SrSnBr4 [No. 129], under 1 GPa
functional: r2SCAN+rVV10
relative volume variation: -4.064 %

ordered Ta0.5Nb0.5N [No. 187]
functional: PET-OMat-S (machine-learned potential)
bulk modulus B_0: 332 GPa

InAlO3 [No. 161], +1% (10-10) biaxial strain, out-of-plane dimension fixed
functional: DFT (PBE)
theoretical VBM–CBM gap: 2.19 eV

Fe3Co2Ni7 [No. 115]
functional: DFT (PBEsol)
electronic DOS in a window of about ±0.4 eV centered on the Fermi energy: 0.811 states/eV per atom
spin polarisation near the Fermi level: -51.17 %
maximum spin magnetic moment on a single atom: 2.759 μB